DFT results

Crystal & Case & Functional & Remark & E_b = E_slab + E_atom − E_slab+atom [eV] \\
\hline
one adsorbed Ni atom on an Ti(0001) substrate & no chemical reaction with the support & RPBE & the same calculation in r2SCAN+rVV10 missed its lab check; the slab's magnetism may be an artefact & 4.39 \\
isolated Ni atom adsorbed on the basal plane of single-layer 1T-HfS₂ & no chemical reaction with the support & HSE06+D3(BJ)//r2SCAN+rVV10 & the same calculation in r2SCAN+rVV10 missed its lab check & 3.35 \\